Calculated properties

- cobalt distannide, thin film exposing the (100) face, about 13 Å thick, with zirconium in place of the outermost tin: r2SCAN average DOS within approximately ±0.2 eV of the Fermi level 0.668 states/eV per atom
- BaAgSn (100) (P4/nmm, no. 129), film thickness 12.2 Å: BEEF-vdW (remark: doubtful) average DOS within approximately ±0.2 eV of the Fermi level 0.566 states/eV per atom
- Hf$_2$IrAl$_3$ (10$\bar{1}$0) (P6$_3$/mmc, no. 194), film thickness 13.5 Å: N12 average DOS within approximately ±0.2 eV of the Fermi level 0.907 states/eV per atom
- Pt$_3$Cu (110) (P4/mmm, no. 123), film thickness 7.7 Å: r²SCAN+SOC average DOS within approximately ±0.2 eV of the Fermi level 1.146 states/eV per atom